{"compound": "4H-SiC", "space_group": "P63mc", "system": "Os on Si's site, 4H polytype, charge -1, spin 1/2, on the hexagonal site of Si, about Cs symmetry, nucleus: Os with 4 C at 2.00 to 2.06 Å, part of the defect and with the most spin", "method": "HSE06 hybrid DFT", "remark": "transition-metal guests' couplings missed their lab check; much of the isotropic part may be the PAW potential's error; the PAW potential made test molecules' isotropic parts too large; the orbital term is left out, and may be large; the isotropic part lacks core polarization; in a test radical the isotropic part was over 25% off the all-electron value", "A_iso(¹⁸⁹Os) [MHz]": -72.6}